Simulation summary

Q: What does HSE06 on r2SCAN+rVV10 geometries give for polar orthorhombic HfO2 (space group 29) with cation-site Lu at 6.25% and compensating O vacancies on 1.56% of the O sublattice ((001) growth plane, -2% biaxial strain, disorder represented by a single quasi-random Hf30Lu2O63 supercell) (remark: not checked against measurements)?
A: The calculated bandgap energy (counting any defect levels) is 4.92 eV.